Calculated properties

Q: What does HSE06 hybrid DFT give for a neutral Co vacancy in Na2AuCoO4 (Amm2) (32-atom cell) (remark: not the ground state)?
A: The calculated occupied-unoccupied gap is 1.088 eV, the net spin magnetisation per cell is 5 Bohr magnetons and the maximum site-projected spin moment is 2.313 Bohr magnetons.

Task: estimate the HSE06 hybrid DFT result for a neutral vanadium interstitial in Ti$_9$VSi$_6$ (P312) (32 atoms/cell).
Answer: D(E) averaged from about 0.4 eV below to about 0.4 eV above E$_F$ 0.423 states/eV per atom

Task: estimate the mBEEF result for a Cd atom occupying a Tl lattice site in KTl$_2$TaSe$_4$ (I-42m) (x_Cd = 25%) (remark: doubtful).
Answer: calculated maximum bandgap in the neighbourhood of the Fermi energy 0.581 eV

Task: estimate the SOGGA result for PtCu$_4$ (I4/m).
Answer: volume 12.1 Å³ per atom